DFT results

amorphous InGaZnO4 with a low mass density of 5.24 g cm⁻³, O atom (bonded to 2 In, 1 Ga and 1 Zn; 2.74 Å from the defect) at an O vacancy (charge 0; the missing O was bonded to 2 In and 2 Zn; nearest metals In at 1.8 Å, In at 2.2 Å, Zn at 2.5 Å and Zn at 2.6 Å)
functional: r²SCAN
remark: not checked against measurements; a learned potential made the glass; with the core hole its sign may differ
initial-state O 1s binding-energy shift (relative to its element's mean in the defect-free film): 1.18 eV
initial-state O 1s binding-energy shift (relative to the same atom without the defect): 0.04 eV